Simulation summary

rhombohedral ordered SnS0.4Se0.4Te0.2 (No. 160), ε_biax = +1.2% in the (10-10) plane
functional: GW (G0W0 from r2SCAN)
calculated band gap: 0.18 eV

orthorhombic Sc4Mo2AsTe (No. 65)
functional: HISS
calculated band gap: 0.00 eV